Computed values

Ge2 Si5 in #160
functional: DFT (PBEsol)
m_e*: 0.27 mₑ

S3 Se5 W4 in #6, (001)-plane biaxial strain: +1.6%
functional: rev-vdW-DF2
remark: doubtful
m_e*: 0.48 mₑ